DFT results

| compound | space group | experiment | functional | result |
|---|---|---|---|---|
| NaW2O5(AsO4) | P212121, No. 19 | - | HSE06 hybrid DFT | theoretical minimum direct band gap 3.24 eV; theoretical electronic band gap E_g with SOC included 3.23 eV; theoretical smallest same-k valence-to-conduction gap with SOC 3.23 eV |
| Cs3K2AgSb2 | R-3m, No. 166 | - | r2SCAN+rVV10 | theoretical minimum direct band gap 1.82 eV; theoretical electronic band gap E_g with SOC included 1.47 eV |
| Ba2HCl2F | P4/nmm, No. 129 | - | HSE06 hybrid DFT | theoretical minimum direct band gap 5.01 eV; theoretical electronic band gap E_g with SOC included 4.86 eV |
| NaZn2InTe4 | I-42m | - | HSE06 hybrid DFT | theoretical minimum direct band gap 1.92 eV; theoretical electronic band gap E_g with SOC included 1.62 eV; theoretical smallest same-k valence-to-conduction gap with SOC 1.62 eV |
| Y4N2Te2S | C2/m | - | HSE06 hybrid DFT | theoretical minimum direct band gap 1.11 eV; theoretical electronic band gap E_g with SOC included 0.99 eV; theoretical smallest same-k valence-to-conduction gap with SOC 1.07 eV |
| Ca3PdSb2 | Pnma, No. 62 | - | r2SCAN+rVV10 | theoretical minimum direct band gap 0.39 eV; theoretical electronic band gap E_g with SOC included 0.32 eV |
| CsCmSe2 | R-3m, No. 166 | - | HSE06 hybrid DFT | theoretical minimum direct band gap 2.67 eV; theoretical electronic band gap E_g with SOC included 2.45 eV |
| V2AtBr5 | C2, No. 5 | - | HSE06 hybrid DFT | theoretical minimum direct band gap 1.98 eV |
| AgSiF5 | C2/c | - | HSE06 hybrid DFT | theoretical minimum direct band gap 5.13 eV; theoretical electronic band gap E_g with SOC included 5.04 eV |
| BaCdOTe | P63mc, No. 186 | - | HSE06 hybrid DFT | theoretical minimum direct band gap 2.58 eV; theoretical electronic band gap E_g with SOC included 2.30 eV; theoretical smallest same-k valence-to-conduction gap with SOC 2.30 eV |
| TlSrBr2Cl | Cmcm, No. 63 | - | HSE06 hybrid DFT | theoretical minimum direct band gap 4.90 eV; theoretical electronic band gap E_g with SOC included 4.34 eV; theoretical smallest same-k valence-to-conduction gap with SOC 4.68 eV |
| C24H26N4 | P-1 | - | HSE06 hybrid DFT | theoretical minimum direct band gap 3.46 eV; theoretical electronic band gap E_g with SOC included 3.44 eV |
| C14H36Cd2Cl8N6 | P-1, No. 2 | - | r2SCAN+rVV10 | theoretical minimum direct band gap 4.09 eV |
| anti-Ruddlesden–Popper Ca4As2O | I4/mmm, No. 139 | - | HSE06 hybrid DFT | theoretical minimum direct band gap 2.21 eV; theoretical electronic band gap E_g with SOC included 1.87 eV |
| Fr2WF7 | C2/c, No. 15 | - | HSE06 hybrid DFT | theoretical minimum direct band gap 2.18 eV |
| C10H16N10S2Zn | C2/c, No. 15 | - | HSE06 hybrid DFT | theoretical minimum direct band gap 5.70 eV; theoretical electronic band gap E_g with SOC included 5.67 eV |
| Rb2BiScTe4 | P2/m, No. 10 | - | HSE06 hybrid DFT | theoretical minimum direct band gap 2.16 eV; theoretical electronic band gap E_g with SOC included 1.37 eV; theoretical smallest same-k valence-to-conduction gap with SOC 1.37 eV |
| Cs4AuH3 | Pmmm, No. 47 | - | HSE06 hybrid DFT | theoretical minimum direct band gap 2.39 eV; theoretical electronic band gap E_g with SOC included 2.31 eV; theoretical smallest same-k valence-to-conduction gap with SOC 2.31 eV |
| In2GaF5 | I4mm, No. 107 | - | HSE06 hybrid DFT | theoretical minimum direct band gap 3.50 eV; theoretical electronic band gap E_g with SOC included 3.34 eV |
| monopotassium phosphate | P-1, No. 2 | KH2PO4 (I-42d): band gap = 6.95 eV (298 K), optical gap = 7.0 eV (approximate one-photon absorption edge) | HSE06 hybrid DFT | theoretical minimum direct band gap 7.12 eV; theoretical electronic band gap E_g with SOC included 7.12 eV |
| La(SO4)Cl | P21/c, No. 14 | - | HSE06 hybrid DFT | theoretical minimum direct band gap 6.50 eV; theoretical electronic band gap E_g with SOC included 6.43 eV |
| platinum(II) sulfate | C2/c, No. 15 | - | HSE06 hybrid DFT | theoretical minimum direct band gap 3.66 eV; theoretical electronic band gap E_g with SOC included 3.56 eV; theoretical smallest same-k valence-to-conduction gap with SOC 3.56 eV |
| KBa2AcO4 | P2/m | - | HSE06 hybrid DFT | theoretical minimum direct band gap 3.16 eV; theoretical electronic band gap E_g with SOC included 3.09 eV; theoretical smallest same-k valence-to-conduction gap with SOC 3.09 eV |
| CaThBr6 | C2/m, No. 12 | - | HSE06 hybrid DFT | theoretical minimum direct band gap 4.94 eV; theoretical electronic band gap E_g with SOC included 4.78 eV; theoretical smallest same-k valence-to-conduction gap with SOC 4.90 eV |
| CuInSiS4 | I-4 | - | HSE06 hybrid DFT | theoretical minimum direct band gap 2.80 eV; theoretical electronic band gap E_g with SOC included 2.71 eV |
| LiFePtO4 | Imma, No. 74 | - | HSE06 hybrid DFT | theoretical minimum direct band gap 2.72 eV; theoretical electronic band gap E_g with SOC included 2.75 eV |
| In2WO6 | P212121, No. 19 | - | HSE06 hybrid DFT | theoretical minimum direct band gap 4.21 eV; theoretical electronic band gap E_g with SOC included 4.18 eV; theoretical smallest same-k valence-to-conduction gap with SOC 4.18 eV |
| CaMo2O4 | Cmcm, No. 63 | - | HSE06 hybrid DFT | theoretical minimum direct band gap 2.89 eV |
| tetragonal SrZrO3 | I4/mcm | - | HSE06 hybrid DFT | theoretical minimum direct band gap 5.30 eV; theoretical electronic band gap E_g with SOC included 5.20 eV |
| Rb2U2VS6 | C2/m | - | HSE06 hybrid DFT | theoretical minimum direct band gap 1.88 eV |
| K2Zn2O3 | C2/m, No. 12 | - | HSE06 hybrid DFT | theoretical minimum direct band gap 3.10 eV; theoretical electronic band gap E_g with SOC included 3.10 eV |
| HgSO4·3H2O | Cc | - | HSE06 hybrid DFT | theoretical minimum direct band gap 4.64 eV; theoretical electronic band gap E_g with SOC included 4.42 eV; theoretical smallest same-k valence-to-conduction gap with SOC 4.59 eV |